According to DFT-HSE06, the (10-10) surface of CoNi2Cu2 in P-3m1 (8.6 Å film) (remark: doubtful: the cells may be in different spin or electronic states, so their differences needn't come from the stated change) has a density of states N(E) averaged over approximately E$_{F}$ ± 0.2 eV of 0.264 states/eV per atom, a spin polarization near the Fermi level of -19.64 % and a max. atomic spin moment m$_{s}$ of 2.200 μ_B.